Calculated properties

Task: estimate the vdW-DF-C09 result for CsYSe2 (R-3m, no. 166).
Answer: calculated smallest direct gap 2.461 eV